Simulation summary

1. GaAl2N3 (space group P4/nmm), neutral native nitrogen interstitial, 48-atom cell: r²SCAN max. displacement of host atoms 0.591 Å
2. TiV5W6(0 0 1) surface (space group Immm), 6.5 Å film: r²SCAN surface energy γ 3.18 J/m²
3. ordered In0.5Ga0.5S0.5Se0.5(1 0 0) surface (space group Pmn2_1), 7.8 Å film: HSE06 E_vac − E_VBM 5.95 eV
4. CuAlGe(1 1 0) surface (space group F-43m), 4.1 Å film: r²SCAN calculated VBM–CBM gap 0.00 eV
5. MoSSe (space group Pnnm), sheet, 1 layer: HISS+SOC conduction-band effective mass 0.36 m₀
6. vacancy-ordered double perovskite cesium tellurium bromide(1 1 1) surface (space group Fm-3m), 18.8 Å film: HSE06 surface energy γ 0.05 J/m²
7. Rb2TiF5 (space group Immm), (010) surface, 15.8 Å film: SCAN+rVV10 calculated VBM–CBM gap 0.00 eV
8. Pt9In2Bi (space group P4/mmm): HSE06 electronic density of states near the Fermi level (within about 0.4 eV) 0.380 states/eV per atom
9. La2Au4AgGe3 (space group P-4m2): r2SCAN+rVV10+SOC electronic density of states near the Fermi level (within about 0.4 eV) 0.405 states/eV per atom
10. NiSi (nickel monosilicide) (space group Pmmn), molybdenum-for-nickel substitution, 1 in 16: OFR2 electronic density of states near the Fermi level (within about 0.4 eV) 0.258 states/eV per atom
11. La3InO6 (space group Cmc2_1), cadmium-for-indium substitution, 1 in 4: PBEsol substitutional energy 2.57 eV
12. ordered Li2Si0.5Ge0.5S3 (space group Cm): DD-RSH-CAM optical absorption threshold at 10 per micron 5.080 eV, 589 nm reflectivity 13.45 %, real part of the complex refractive index at 589 nm 2.158, imaginary part of the refractive index at 589 nm 0.000, real part of the complex refractive index at 193 nm 3.199, imaginary part of the refractive index at 193 nm 0.780
13. La6GeTe3S2 (space group C2/m): r²SCAN electronic density of states near the Fermi level (within about 0.4 eV) 0.456 states/eV per atom
14. Ti3GaN (space group P4/mbm), (101) surface, 13.5 Å film: r²SCAN surface energy γ 2.36 J/m²
15. TiAgIn (space group P63/mmc), (11-20) surface, 9.3 Å film: HSE12s calculated VBM–CBM gap 0.00 eV
16. ordered Sn0.75Ge0.25S0.25Se1.75 (space group Cm), nanosheet, 1 layer: r2SCAN+D3(BJ) (remark: doubtful) conduction-band effective mass 0.35 m₀